crystal, space group, functional, result
orthorhombic Gd₃VO₇, No. 20, DFT-r2SCAN, "electrons per atom (filled shells, Gd 5d) 1.2; band centre from the valence band top (filled shells, Gd 5d) -2.46 eV; electrons per atom (filled shells, Gd 4f) 7.1; band centre from the valence band top (filled shells, Gd 4f) -2.12 eV; electrons per atom (filled shells, V 3d) 2.8; band centre from the valence band top (filled shells, V 3d) -3.79 eV"
Cs2Mg2Po3, C2/m, r2SCAN+rVV10, "electrons per atom (filled shells, Cs 5p) 6.0; band centre from the valence band top (filled shells, Cs 5p) -9.01 eV; electrons per atom (filled shells, Po 6p) 5.3; band centre from the valence band top (filled shells, Po 6p) -1.73 eV"
monoclinic SrAuCrTe₃, No. 11, r2SCAN+rVV10, "electrons per atom (filled shells, Te 5p) 4.7; band centre from the Fermi level (filled shells, Te 5p) -3.22 eV"
triclinic C₆H₅N₂Cl, No. 2, r2SCAN+rVV10, "electrons per atom (filled shells, Cl 3p) 5.7; band centre from the valence band top (filled shells, Cl 3p) -0.26 eV"
monoclinic PdGeBi, No. 12, DFT-r2SCAN, "electrons per atom (filled shells, Pd 4d) 9.2; band centre from the Fermi level (filled shells, Pd 4d) -3.68 eV; electrons per atom (filled shells, Ge 4s) 1.5; band centre from the Fermi level (filled shells, Ge 4s) -8.49 eV; electrons per atom (filled shells, Ge 4p) 2.6; band centre from the Fermi level (filled shells, Ge 4p) -3.46 eV"
monoclinic RbBiO₂, No. 15, DFT-r2SCAN, "electrons per atom (filled shells, O 2p) 5.1; band centre from the valence band top (filled shells, O 2p) -1.92 eV"
orthorhombic Rh₃AuZn₄, No. 47, DFT-r2SCAN, "electrons per atom (filled shells, Rh 4d) 8.8; band centre from the Fermi level (filled shells, Rh 4d) -2.02 eV; electrons per atom (filled shells, Au 5d) 9.8; band centre from the Fermi level (filled shells, Au 5d) -5.25 eV; electrons per atom (filled shells, Zn 3d) 10; band centre from the Fermi level (filled shells, Zn 3d) -7.01 eV"
orthorhombic Ti₃V₃Sn₂, No. 25, DFT-r2SCAN, "electrons per atom (filled shells, Sn 5p) 3.3; band centre from the Fermi level (filled shells, Sn 5p) -3.27 eV"
monoclinic C₄H₁₂AlN, No. 14, r2SCAN+rVV10, "electrons per atom (filled shells, C 2p) 3.1; band centre from the valence band top (filled shells, C 2p) -4.24 eV"
rhombohedral Ti₂NiRhSb₂, No. 160, DFT-r2SCAN, "electrons per atom (filled shells, Ti 3d) 2.9; band centre from the Fermi level (filled shells, Ti 3d) -2.68 eV; electrons per atom (filled shells, Ni 3d) 8.9; band centre from the Fermi level (filled shells, Ni 3d) -3.25 eV; electrons per atom (filled shells, Rh 4d) 8.4; band centre from the Fermi level (filled shells, Rh 4d) -3.87 eV"
monoclinic BaMo₂O₄(PO₄)₂, No. 14, DFT-r2SCAN, "electrons per atom (filled shells, O 2p) 4.9; band centre from the valence band top (filled shells, O 2p) -2.42 eV"
C18H20Ag2N4O6S2, P-1, r2SCAN+rVV10, "electrons per atom (filled shells, Ag 4d) 9.8; band centre from the valence band top (filled shells, Ag 4d) -2.04 eV; electrons per atom (filled shells, C 2p) 2.8; band centre from the valence band top (filled shells, C 2p) -5.37 eV; electrons per atom (filled shells, O 2p) 4.7; band centre from the valence band top (filled shells, O 2p) -4.16 eV"
tetragonal Ba₂Zn₃In₄Ge, No. 115, DFT-r2SCAN, "electrons per atom (filled shells, Ba 5p) 6.0; band centre from the Fermi level (filled shells, Ba 5p) -13.76 eV; electrons per atom (filled shells, Zn 3d) 10; band centre from the Fermi level (filled shells, Zn 3d) -7.40 eV; electrons per atom (filled shells, In 5s) 1.4; band centre from the Fermi level (filled shells, In 5s) -5.40 eV"
monoclinic Cr₂Zn₂Al₇, No. 12, DFT-r2SCAN, "electrons per atom (filled shells, Cr 3d) 5.5; band centre from the Fermi level (filled shells, Cr 3d) -1.97 eV; electrons per atom (filled shells, Zn 3d) 9.9; band centre from the Fermi level (filled shells, Zn 3d) -8.12 eV; electrons per atom (filled shells, Al 3p) 2.3; band centre from the Fermi level (filled shells, Al 3p) -4.18 eV"
C14H9BrN4O, C2/m, r2SCAN+rVV10, "electrons per atom (filled shells, C 2p) 2.7; band centre from the valence band top (filled shells, C 2p) -4.91 eV; electrons per atom (filled shells, H 1s) 0.7; band centre from the valence band top (filled shells, H 1s) -5.84 eV; electrons per atom (filled shells, O 2p) 4.6; band centre from the valence band top (filled shells, O 2p) -3.35 eV"
tetragonal Ni₁₂GaSn₃, No. 123, DFT-r2SCAN, "electrons per atom (filled shells, Ni 3d) 8.9; band centre from the Fermi level (filled shells, Ni 3d) -1.80 eV; electrons per atom (filled shells, Ga 4s) 1.3; band centre from the Fermi level (filled shells, Ga 4s) -7.32 eV; electrons per atom (filled shells, Ga 4p) 2.5; band centre from the Fermi level (filled shells, Ga 4p) -4.28 eV"
tetragonal CaTiTaIr₂, No. 119, DFT-r2SCAN, "electrons per atom (filled shells, Ti 3d) 2.9; band centre from the Fermi level (filled shells, Ti 3d) -2.27 eV; electrons per atom (filled shells, Ta 5d) 4.1; band centre from the Fermi level (filled shells, Ta 5d) -2.74 eV; electrons per atom (filled shells, Ir 5d) 8.0; band centre from the Fermi level (filled shells, Ir 5d) -3.42 eV"
monoclinic TlAlS₂, No. 15, r2SCAN+rVV10, "electrons per atom (filled shells, Tl 6s) 1.9; band centre from the valence band top (filled shells, Tl 6s) -4.00 eV; electrons per atom (filled shells, Tl 6p) 0.8; electrons per atom (filled shells, Al 3p) 1.6; electrons per atom (filled shells, S 3p) 4.7; band centre from the valence band top (filled shells, S 3p) -2.30 eV"
HfTa4Nb3, P4/mmm, DFT-r2SCAN, "electrons per atom (filled shells, Hf 5d) 3.1; band centre from the Fermi level (filled shells, Hf 5d) -1.69 eV; electrons per atom (filled shells, Ta 5d) 4.0; band centre from the Fermi level (filled shells, Ta 5d) -1.61 eV; electrons per atom (filled shells, Nb 4d) 4.3; band centre from the Fermi level (filled shells, Nb 4d) -1.69 eV"
La2AgAl6Si4, R-3m, DFT-r2SCAN, "electrons per atom (filled shells, Al 3p) 2.0; band centre from the Fermi level (filled shells, Al 3p) -4.29 eV; electrons per atom (filled shells, Si 3p) 3.1; band centre from the Fermi level (filled shells, Si 3p) -3.22 eV"
monoclinic MgFeSnF₆, No. 5, r2SCAN+U, "electrons per atom (filled shells, F 2p) 5.7; band centre from the valence band top (filled shells, F 2p) -5.20 eV"
monoclinic CsCaPSe₄, No. 11, r2SCAN+rVV10, "electrons per atom (filled shells, Cs 5p) 6.0; band centre from the valence band top (filled shells, Cs 5p) -7.91 eV; electrons per atom (filled shells, P 3p) 3.0; electrons per atom (filled shells, Se 4p) 4.8; band centre from the valence band top (filled shells, Se 4p) -1.84 eV"
tetragonal CaLa₂Sb₂, No. 127, r2SCAN+rVV10, "electrons per atom (filled shells, La 5d) 2.2; band centre from the Fermi level (filled shells, La 5d) -2.06 eV; electrons per atom (filled shells, La 4f) 0.2; band centre from the Fermi level (filled shells, La 4f) -1.66 eV; electrons per atom (filled shells, Sb 5s) 1.5; band centre from the Fermi level (filled shells, Sb 5s) -9.23 eV"
orthorhombic La₈YIn₂, No. 71, DFT-r2SCAN, "electrons per atom (filled shells, In 5s) 1.2; band centre from the Fermi level (filled shells, In 5s) -5.41 eV; electrons per atom (filled shells, In 5p) 2.1; band centre from the Fermi level (filled shells, In 5p) -1.45 eV"